Relaxed structures from a DFT study of interstitial N at the threading mixed (a+c) dislocation in GaN (P63mc)

They can include metastable forms and reference structures, such as a clean host or a free molecule. Learned potentials proposed many of the starting structures, and made any amorphous part.

The defect in the dipole's cell (Ga336N337, charge +2, net moment 1 μB), relaxed in r2SCAN:
673
Lattice="19.2073 -19.3712 2.4399 18.9034 19.3712 -3.2153 0 0 10.3674" pbc="T T T"
N 16.953 12.007 -1.869
N 21.707 9.22 -1.773
N 20.171 11.989 -1.758
N 23.34 11.996 -1.79
N 15.479 14.858 -1.82
N 18.734 14.772 -1.662
Ga 13.679 10.176 -1.552
N 21.929 14.762 -1.636
Ga 28.035 7.456 -1.468
N 17.465 17.569 -1.45
Ga 15.294 7.303 -1.379
Ga 26.452 10.157 -1.359
N 20.643 17.533 -1.433
Ga 16.892 10.13 -1.276
Ga 15.341 12.96 -1.322
Ga 24.896 7.436 -1.189
Ga 23.296 10.161 -1.174
Ga 24.942 12.909 -1.179
Ga 26.547 4.745 -1.101
Ga 18.54 7.36 -1.139
Ga 21.746 7.395 -1.082
Ga 20.113 10.138 -1.147
Ga 18.578 12.903 -1.13
Ga 21.777 12.907 -1.088
Ga 17.165 15.699 -1.005
Ga 20.314 4.621 -0.912
Ga 23.472 4.658 -0.934
Ga 20.369 15.671 -0.939
Ga 28.377 2.156 -0.802
Ga 25.373 1.925 -0.696
Ga 19.101 18.451 -0.716
Ga 35.477 0.976 -0.634
Ga 32.509 1.32 -0.581
Ga 19.121 1.827 -0.624
Ga 22.26 1.87 -0.634
Ga 30.331 -0.362 -0.499
Ga 27.34 -0.792 -0.363
Ga 24.204 -0.89 -0.333
N 7.095 4.648 -0.281
N 32.638 4.793 -0.318
Ga 12.854 0.539 -0.129
Ga 34.25 3.823 -0.09
N 10.363 4.582 -0.109
N 8.87 7.408 -0.063
Ga 26.209 -3.623 0.015
Ga 9.886 0.841 0.033
Ga 6.746 0.91 0.041
N 31.331 -4.377 0.119
Ga 3.6 0.917 0.051
N 10.527 10.227 0.097
Ga 29.512 -3.553 0.243
N 12.122 7.337 0.223
Ga 16.798 -3.802 0.314
Ga 5.462 3.7 0.263
Ga 8.663 3.67 0.333
N 29.538 4.829 0.341
N 13.72 4.414 0.415
N 13.723 10.196 0.421
Ga 31.156 3.895 0.536
Ga 7.22 6.479 0.453
N 27.998 7.463 0.473
Ga 11.929 3.584 0.561
Ga 10.432 6.426 0.641
N 15.325 7.295 0.594
N 26.413 10.177 0.587
N 15.376 12.986 0.647
Ga 31.28 -6.283 0.726
N 12.211 -4.771 0.738
N 16.915 10.136 0.69
Ga 15.4 -6.596 0.836
N 26.579 4.697 0.838
N 18.558 7.339 0.824
N 24.888 7.421 0.756
N 20.113 10.14 0.81
N 23.279 10.168 0.776
N 18.576 12.923 0.83
N 24.902 12.941 0.77
N 10.648 -7.442 0.898
N 17.116 4.51 0.93
N 21.752 7.38 0.872
Ga 12.083 9.221 0.867
N 21.754 12.929 0.866
N 33.47 -1.641 0.968
N 20.346 4.587 1.048
N 23.504 4.628 1.016
Ga 13.673 6.303 1.023
Ga 29.626 6.597 0.961
N 17.142 15.732 0.956
N 20.332 15.705 1.017
Ga 13.844 -9.279 1.085
N 28.614 2.046 1.128
Ga 28.022 9.268 1.086
Ga 13.699 12.069 1.071
N 7.556 -7.394 1.245
Ga 13.859 -4.049 1.183
Ga 33.127 -3.525 1.225
Ga 15.276 9.187 1.19
N 19.052 18.494 1.237
Ga 12.281 -6.592 1.344
N 9.232 -4.673 1.278
N 35.419 1.016 1.322
N 32.318 1.32 1.314
N 19.152 1.783 1.334
N 22.309 1.838 1.322
N 25.46 1.884 1.255
Ga 26.498 6.543 1.335
Ga 16.935 11.993 1.349
N 30.295 -0.449 1.408
N 15.999 1.638 1.352
Ga 16.947 6.408 1.407
Ga 18.507 9.208 1.405
Ga 24.877 9.251 1.352
Ga 23.341 11.991 1.445
Ga 15.46 14.812 1.393
Ga 10.694 -9.247 1.518
N 6.167 -4.614 1.5
Ga 28.203 3.886 1.451
Ga 23.362 6.486 1.526
Ga 21.713 9.23 1.458
Ga 20.159 11.98 1.469
N 11.201 -1.995 1.573
N 24.234 -0.921 1.621
N 27.36 -0.84 1.581
Ga 15.594 3.515 1.588
Ga 20.181 6.457 1.551
Ga 18.712 14.747 1.56
Ga 21.908 14.745 1.594
N 8.064 -1.857 1.688
N 14.753 -1.381 1.703
N 17.895 -1.06 1.72
N 21.073 -0.966 1.657
Ga 35.158 -0.859 1.725
Ga 18.797 3.656 1.746
Ga 25.117 3.744 1.686
Ga 9.166 -6.515 1.791
N 4.906 -1.837 1.76
N 12.831 0.566 1.801
Ga 21.979 3.704 1.77
N 34.187 3.849 1.835
Ga 17.443 17.536 1.772
Ga 20.612 17.512 1.794
Ga 10.833 -3.833 1.859
N 23.031 -3.71 1.938
Ga 32.112 -0.562 1.857
N 19.87 -3.753 2.017
N 26.241 -3.663 1.974
N 3.618 0.94 2.006
N 6.772 0.936 1.996
N 9.903 0.878 1.986
Ga 23.941 0.952 2.037
Ga 27.125 1.047 1.953
Ga 30.381 1.582 2.02
N 23.094 -14.718 2.122
Ga 7.767 -3.715 2.14
Ga 17.661 0.829 2.103
Ga 20.788 0.91 2.075
Ga 33.928 2.002 2.126
N 19.937 -14.712 2.19
N 21.625 -6.486 2.186
N 24.82 -6.452 2.166
N 29.511 -3.52 2.171
Ga 14.654 0.574 2.248
N 5.487 3.722 2.221
N 21.645 -11.974 2.27
N 24.841 -11.959 2.25
N 23.276 -9.219 2.259
N 26.495 -9.183 2.317
N 28.064 -6.376 2.316
N 16.767 -3.889 2.253
Ga 4.636 -3.696 2.255
Ga 29.033 -1.627 2.302
N 8.697 3.7 2.296
N 16.84 -14.633 2.385
N 18.492 -11.96 2.435
N 20.099 -9.244 2.359
N 18.472 -6.544 2.372
Ga 19.551 -1.887 2.436
Ga 22.708 -1.84 2.376
Ga 25.87 -1.782 2.362
Ga 12.873 -1.395 2.405
Ga 9.702 -1.006 2.389
N 31.058 3.649 2.437
N 7.243 6.495 2.413
Ga 19.675 -18.455 2.525
Ga 16.391 -2.04 2.531
Ga 3.359 -0.925 2.488
Ga 6.525 -0.932 2.453
N 11.965 3.596 2.523
N 16.936 -9.264 2.623
N 10.47 6.438 2.608
Ga 21.507 -15.679 2.724
N 31.346 -6.27 2.703
Ga 21.491 -4.623 2.685
Ga 24.668 -4.578 2.659
Ga 11.564 1.699 2.713
Ga 2.075 1.85 2.734
Ga 8.391 1.821 2.727
Ga 5.229 1.854 2.712
Ga 18.385 -15.664 2.838
N 15.334 -11.943 2.76
Ga 23.241 -7.366 2.84
N 15.34 -6.57 2.776
Ga 27.929 -4.472 2.781
Ga 32.642 4.609 2.832
N 12.12 9.212 2.839
Ga 20.08 -12.911 2.943
Ga 23.238 -12.9 2.852
Ga 21.706 -10.148 2.937
Ga 24.883 -10.115 2.909
Ga 20.093 -7.41 2.95
Ga 26.447 -7.312 2.894
Ga 18.39 -4.691 2.856
Ga 7.11 4.622 2.942
N 29.575 6.473 2.903
Ga 28.089 -10.099 3.034
N 13.788 -9.248 3.025
N 13.726 -3.801 3.006
N 13.734 6.305 3.001
N 27.983 9.216 3.027
N 13.718 12.087 3.044
Ga 18.561 -10.158 3.121
Ga 29.68 -7.254 3.136
Ga 10.363 4.541 3.102
Ga 16.956 -12.866 3.182
N 12.21 -11.908 3.236
Ga 16.972 -7.452 3.237
N 33.127 -3.507 3.188
Ga 8.856 7.391 3.153
N 15.306 9.185 3.162
N 12.217 -6.534 3.286
Ga 15.326 -4.737 3.329
N 26.451 6.491 3.276
N 24.854 9.231 3.298
Ga 10.492 10.209 3.309
N 16.949 12.015 3.317
Ga 31.383 -4.412 3.36
N 28.137 3.781 3.398
N 16.973 6.386 3.373
Ga 12.082 7.312 3.432
N 18.52 9.206 3.367
N 21.709 9.219 3.411
N 20.17 11.991 3.427
N 23.341 11.994 3.395
N 15.469 14.879 3.369
Ga 15.416 -10.156 3.457
N 10.642 -9.215 3.459
N 15.533 3.521 3.528
N 20.173 6.433 3.508
N 23.335 6.453 3.476
N 18.73 14.779 3.523
N 21.928 14.763 3.548
Ga 13.837 -12.817 3.635
N 25.069 3.689 3.631
Ga 13.762 4.43 3.649
Ga 29.809 4.665 3.604
Ga 13.679 10.18 3.632
Ga 13.844 -7.459 3.68
N 9.112 -6.47 3.736
N 35.114 -0.818 3.68
N 18.757 3.624 3.704
N 21.936 3.66 3.723
Ga 28.066 7.415 3.708
N 17.456 17.589 3.734
N 10.745 -3.748 3.8
N 32.084 -0.559 3.796
Ga 15.295 7.304 3.805
Ga 26.461 10.144 3.826
N 20.639 17.538 3.75
Ga 12.27 -10.119 3.89
N 27.04 0.975 3.907
N 30.248 1.344 3.947
Ga 16.892 10.134 3.908
Ga 15.337 12.97 3.863
Ga 12.358 -4.742 3.981
N 20.732 0.859 4.027
N 23.876 0.897 3.99
Ga 18.542 7.36 4.045
Ga 24.913 7.424 3.994
Ga 20.114 10.139 4.036
Ga 23.301 10.157 4.01
Ga 24.944 12.904 4.005
Ga 10.712 -7.429 4.143
N 7.708 -3.665 4.087
N 17.608 0.786 4.052
N 33.86 2.075 4.071
Ga 17.077 4.563 4.143
Ga 26.617 4.725 4.071
Ga 21.753 7.393 4.101
Ga 18.576 12.907 4.054
Ga 21.778 12.906 4.096
N 4.587 -3.656 4.207
Ga 33.474 -1.716 4.19
N 14.614 0.544 4.181
Ga 23.5 4.653 4.247
Ga 17.162 15.712 4.179
Ga 20.368 15.673 4.245
N 22.654 -1.892 4.33
N 25.818 -1.843 4.318
N 28.95 -1.745 4.269
N 12.824 -1.331 4.341
Ga 28.532 2.088 4.347
Ga 20.324 4.62 4.272
N 19.495 -1.943 4.391
N 9.652 -0.955 4.35
N 3.307 -0.883 4.442
N 6.471 -0.886 4.409
N 19.668 -18.424 4.48
Ga 7.578 -7.395 4.488
Ga 9.255 -4.701 4.521
N 16.385 -2.121 4.482
Ga 35.357 0.971 4.542
Ga 32.181 1.291 4.471
Ga 22.276 1.87 4.547
Ga 25.422 1.919 4.472
Ga 19.1 18.456 4.47
N 21.439 -4.664 4.637
N 24.639 -4.615 4.618
Ga 30.31 -0.529 4.6
Ga 15.98 1.716 4.574
Ga 19.126 1.827 4.559
N 21.517 -15.659 4.678
Ga 6.155 -4.63 4.736
N 11.504 1.786 4.673
N 2.014 1.89 4.687
N 5.181 1.893 4.666
N 8.354 1.867 4.684
N 18.371 -15.642 4.789
N 23.245 -12.886 4.806
N 23.22 -7.383 4.795
N 18.309 -4.749 4.801
N 27.919 -4.534 4.752
Ga 11.15 -2.075 4.803
Ga 27.34 -0.8 4.816
N 32.512 4.686 4.812
N 20.067 -12.899 4.893
N 21.688 -10.147 4.888
N 24.888 -10.114 4.867
N 20.044 -7.431 4.897
N 26.451 -7.332 4.858
Ga 8.027 -1.887 4.915
Ga 14.737 -1.286 4.941
Ga 17.88 -0.998 4.942
Ga 21.048 -0.927 4.884
Ga 24.203 -0.886 4.851
N 7.091 4.647 4.903
N 28.116 -10.101 5
Ga 4.873 -1.858 4.989
Ga 34.177 3.802 5.034
N 16.918 -12.862 5.124
N 18.52 -10.163 5.066
N 29.72 -7.269 5.11
Ga 12.854 0.54 5.055
N 10.361 4.582 5.075
N 8.869 7.407 5.12
Ga 18.142 -17.503 5.246
N 16.896 -7.483 5.181
Ga 19.859 -3.716 5.25
Ga 23.005 -3.678 5.165
Ga 26.205 -3.628 5.193
Ga 9.884 0.842 5.217
Ga 3.583 0.919 5.234
Ga 6.739 0.912 5.225
N 15.201 -4.818 5.269
N 31.317 -4.362 5.305
N 10.527 10.225 5.281
Ga 19.978 -14.751 5.427
Ga 23.124 -14.745 5.352
N 15.353 -10.187 5.401
Ga 21.623 -6.463 5.418
Ga 24.8 -6.427 5.392
Ga 29.478 -3.548 5.41
Ga 5.456 3.7 5.447
N 12.122 7.337 5.406
Ga 21.671 -11.987 5.503
Ga 24.848 -11.969 5.477
Ga 23.28 -9.211 5.489
Ga 26.478 -9.182 5.539
Ga 28.021 -6.368 5.535
Ga 16.796 -3.804 5.499
Ga 8.66 3.67 5.516
Ga 16.89 -14.703 5.635
N 13.761 -12.894 5.57
Ga 20.123 -9.24 5.597
N 13.765 -7.493 5.621
Ga 18.494 -6.521 5.613
N 13.72 4.414 5.599
N 29.758 4.612 5.627
Ga 7.218 6.478 5.637
N 28.03 7.401 5.646
N 13.722 10.198 5.604
Ga 18.535 -11.987 5.675
Ga 11.928 3.584 5.745
N 12.206 -10.163 5.829
Ga 10.432 6.425 5.825
N 15.326 7.296 5.778
N 26.429 10.154 5.771
N 15.37 12.999 5.831
Ga 16.981 -9.284 5.866
Ga 31.276 -6.275 5.907
N 12.209 -4.775 5.922
N 24.901 7.411 5.94
N 16.913 10.14 5.874
Ga 15.397 -12.004 6.013
Ga 15.399 -6.6 6.021
Ga 31.344 3.637 6.041
N 26.608 4.683 6.01
N 18.559 7.34 6.008
N 20.115 10.14 5.993
N 23.284 10.163 5.959
N 18.575 12.924 6.013
N 21.756 12.926 6.049
N 24.908 12.932 5.954
N 10.649 -7.452 6.083
N 17.116 4.51 6.113
Ga 29.662 6.5 6.09
N 21.757 7.378 6.055
Ga 12.083 9.22 6.05
N 17.14 15.736 6.138
N 33.476 -1.59 6.173
N 20.349 4.587 6.231
N 23.514 4.626 6.198
Ga 13.673 6.303 6.206
N 20.333 15.702 6.2
Ga 13.846 -9.289 6.267
N 28.521 1.977 6.288
Ga 28.039 9.226 6.258
Ga 13.698 12.07 6.255
N 7.558 -7.402 6.431
Ga 13.857 -4.053 6.368
Ga 33.113 -3.509 6.41
N 32.037 1.703 6.391
N 25.436 1.879 6.431
Ga 15.276 9.188 6.374
N 19.06 18.493 6.423
Ga 12.288 -11.958 6.478
Ga 12.281 -6.597 6.529
N 9.232 -4.676 6.462
N 35.338 1.05 6.505
N 15.999 1.638 6.536
N 19.15 1.782 6.517
N 22.301 1.838 6.503
Ga 26.511 6.526 6.517
Ga 24.883 9.244 6.534
Ga 16.932 11.998 6.532
N 30.319 -0.582 6.552
Ga 28.203 3.822 6.607
Ga 16.947 6.408 6.59
Ga 18.507 9.21 6.588
Ga 21.716 9.228 6.641
Ga 23.344 11.987 6.628
Ga 15.452 14.829 6.578
Ga 10.701 -9.26 6.703
N 6.167 -4.616 6.684
Ga 20.182 6.458 6.733
Ga 23.367 6.484 6.707
Ga 20.159 11.98 6.652
Ga 18.711 14.746 6.744
N 11.2 -1.996 6.757
N 21.072 -0.967 6.842
N 24.234 -0.922 6.808
N 27.365 -0.852 6.772
Ga 15.594 3.515 6.77
Ga 21.91 14.742 6.777
N 8.063 -1.858 6.872
N 4.905 -1.837 6.944
N 14.752 -1.381 6.887
N 17.894 -1.061 6.904
Ga 35.163 -0.835 6.927
Ga 18.798 3.657 6.928
Ga 25.124 3.741 6.863
Ga 9.168 -6.52 6.975
Ga 10.833 -3.836 7.042
N 12.83 0.565 6.984
Ga 30.136 1.28 7.023
Ga 21.981 3.704 6.95
N 34.11 3.915 6.997
Ga 17.45 17.53 6.96
Ga 20.618 17.507 6.978
N 23.029 -3.713 7.122
Ga 32.1 -0.606 7.06
Ga 27.045 1.021 7.148
N 18.063 -17.458 7.199
N 19.867 -3.756 7.201
N 26.236 -3.673 7.155
N 3.608 0.941 7.188
N 6.768 0.936 7.179
N 9.902 0.878 7.17
Ga 23.92 0.95 7.22
N 23.084 -14.72 7.307
N 24.817 -6.456 7.35
Ga 7.768 -3.717 7.324
Ga 17.659 0.829 7.286
Ga 20.782 0.909 7.258
Ga 33.871 2.064 7.294
N 19.915 -14.719 7.377
N 24.837 -11.962 7.434
N 23.273 -9.222 7.443
N 21.622 -6.489 7.37
N 16.765 -3.892 7.437
Ga 4.636 -3.697 7.439
N 29.494 -3.539 7.357
Ga 14.653 0.574 7.432
N 5.482 3.722 7.404
N 21.637 -11.978 7.454
N 20.094 -9.249 7.544
N 26.492 -9.187 7.501
N 28.059 -6.386 7.501
Ga 25.865 -1.796 7.545
Ga 29.015 -1.672 7.524
N 8.694 3.7 7.479
N 16.803 -14.655 7.576
N 18.478 -11.971 7.62
N 18.468 -6.55 7.557
Ga 19.55 -1.889 7.62
Ga 22.707 -1.843 7.56
Ga 12.872 -1.395 7.589
Ga 9.702 -1.006 7.573
Ga 6.524 -0.933 7.637
N 7.242 6.495 7.597
Ga 19.628 -18.452 7.706
Ga 16.391 -2.042 7.715
Ga 3.358 -0.924 7.672
N 11.963 3.596 7.706
N 16.926 -9.277 7.809
Ga 24.663 -4.583 7.843
N 10.469 6.437 7.792
Ga 21.492 -15.68 7.908
N 31.345 -6.269 7.884
Ga 21.489 -4.626 7.869
Ga 11.563 1.699 7.897
Ga 8.389 1.821 7.91
Ga 2.065 1.852 7.915
Ga 5.225 1.854 7.894
Ga 18.356 -15.674 8.024
Ga 23.232 -12.902 8.036
N 15.314 -11.977 7.956
Ga 23.239 -7.369 8.024
N 15.337 -6.576 7.96
Ga 18.388 -4.695 8.04
Ga 27.919 -4.489 7.966
N 29.541 6.542 8.03
N 12.119 9.21 8.023
Ga 20.071 -12.916 8.127
Ga 21.701 -10.151 8.121
Ga 24.88 -10.118 8.093
Ga 20.09 -7.414 8.134
Ga 26.444 -7.318 8.078
N 30.997 3.655 8.126
Ga 7.108 4.622 8.125
Ga 32.682 4.732 8.147
Ga 28.089 -10.1 8.218
N 13.781 -9.261 8.207
N 13.725 -3.807 8.191
N 13.733 6.305 8.185
N 27.974 9.236 8.202
N 13.72 12.08 8.228
Ga 18.555 -10.166 8.305
Ga 29.68 -7.257 8.319
Ga 10.362 4.541 8.286
Ga 8.855 7.391 8.337
N 15.305 9.183 8.345
Ga 16.944 -12.883 8.371
N 12.21 -11.931 8.413
Ga 16.967 -7.461 8.421
N 33.107 -3.466 8.372
N 12.216 -6.541 8.469
Ga 15.324 -4.742 8.513
Ga 31.377 -4.416 8.543
N 28.018 3.783 8.535
N 26.437 6.506 8.463
N 18.52 9.204 8.55
N 24.849 9.238 8.48
Ga 10.491 10.209 8.493
Ga 15.403 -10.178 8.639
N 10.646 -9.231 8.643
N 16.971 6.386 8.556
Ga 12.08 7.312 8.616
N 15.529 3.521 8.71
N 20.169 6.433 8.691
N 23.326 6.455 8.658
Ga 13.804 -12.901 8.775
N 25.026 3.688 8.811
Ga 13.759 4.429 8.832
Ga 29.561 4.827 8.814
Ga 13.842 -7.47 8.862
N 9.114 -6.477 8.918
N 35.13 -0.801 8.874
N 30.063 1.527 8.948
N 18.75 3.623 8.886
N 21.919 3.658 8.904
N 10.745 -3.752 8.983
N 32.106 -0.4 8.963
Ga 12.27 -10.144 9.074
N 26.977 0.971 9.103
Ga 12.357 -4.749 9.165
N 17.605 0.786 9.235
N 20.723 0.856 9.211
N 23.851 0.89 9.174
N 34.068 2.14 9.228
N 31.088 2.586 9.198
Ga 10.712 -7.441 9.325
N 7.71 -3.669 9.271
Ga 17.073 4.563 9.326
N 4.59 -3.661 9.391
Ga 33.463 -1.668 9.388
N 14.613 0.543 9.365
N 22.655 -1.896 9.514
N 25.827 -1.847 9.5
N 29.012 -1.626 9.454
N 12.825 -1.333 9.525
N 9.654 -0.957 9.534
N 19.496 -1.944 9.574
N 3.312 -0.885 9.626
N 6.473 -0.888 9.593
N 19.64 -18.416 9.661
Ga 7.585 -7.41 9.668
Ga 9.256 -4.706 9.703
N 16.386 -2.121 9.665
N 21.44 -4.665 9.821
N 24.644 -4.614 9.803
Ga 15.978 1.717 9.758
N 5.192 1.893 9.849
N 21.505 -15.656 9.86
Ga 6.158 -4.636 9.918
N 27.935 -4.511 9.937
N 11.505 1.785 9.857
N 2.043 1.892 9.867
N 8.358 1.867 9.867
N 18.343 -15.632 9.973
N 23.242 -12.885 9.99
N 23.222 -7.382 9.979
N 26.456 -7.325 10.043
N 18.31 -4.748 9.985
Ga 11.152 -2.078 9.986
N 20.06 -12.897 10.076
N 21.688 -10.147 10.072
N 24.889 -10.113 10.051
N 20.045 -7.431 10.08
Ga 8.029 -1.891 10.098
Ga 14.737 -1.286 10.124
Ga 17.88 -0.997 10.125
Ga 21.048 -0.928 10.068
N 18.518 -10.161 10.249
N 28.115 -10.101 10.184
Ga 4.877 -1.862 10.172
N 16.908 -12.853 10.311
N 29.721 -7.27 10.293
Ga 23.006 -3.679 10.35
Ga 18.118 -17.492 10.425
N 16.897 -7.48 10.364
Ga 19.86 -3.716 10.433
Ga 23.119 -14.745 10.535
N 15.203 -4.816 10.453
Ga 19.967 -14.749 10.611
N 15.349 -10.174 10.581
Ga 21.624 -6.463 10.602
Ga 24.801 -6.426 10.577
N 13.726 -12.864 10.727
Ga 21.669 -11.987 10.687
Ga 24.847 -11.969 10.66
Ga 23.28 -9.211 10.672
Ga 26.48 -9.179 10.723
Ga 28.027 -6.361 10.72
Ga 16.862 -14.695 10.814
Ga 20.123 -9.239 10.78
N 13.765 -7.486 10.803
Ga 18.495 -6.519 10.796
Ga 18.531 -11.984 10.86
N 12.203 -10.146 11.015
Ga 16.981 -9.28 11.048
Ga 15.386 -11.985 11.184
Ga 12.263 -11.931 11.667
N 18.142 -17.446 12.371
